[DFT (r2SCAN)] cubic Co4NbSc (F-43m), point defect Nb_Sc^0, 24-atom simulation cell (remark: doubtful: the cells may be in different spin or electronic states, so their differences needn't come from the stated change): density of states within about 0.4 eV of the Fermi level = 0.976 states/eV per atom
[hybrid DFT (HSE06)] orthorhombic AuSb(001) surface (Pnma), 11.2 Å thin film (remark: doubtful: it includes the strain energy of another functional's geometry): surface energy = 0.3 J/m²
[MACE-MPA-0 (machine-learned potential)] rhombohedral Ca2CuNi (R3m): elastic constant C44 = 7.53 GPa, Poisson's ratio (Hill average) = 0.283, longitudinal speed of sound in a polycrystal = 3.575 km/s, transverse speed of sound in a polycrystal = 1.965 km/s, elastic Debye temperature = 218.9 K
[DFT (r2SCAN)] monoclinic Ag7Cu2 (C2/m), point defect v_Ag^0 (site 3 of 4), Cu-rich case, periodic cell with 36 atoms: formation energy = 1.0 eV